Task: estimate the PBEsol result for La2MnAlO6 in P4/mmm (5 GPa) (remark: doubtful).
Answer: DOS within ~0.2 eV of EF 0.218 states/eV per atom, spin polarisation near the Fermi level -50.42 % and highest spin moment of any atom 3.093 μB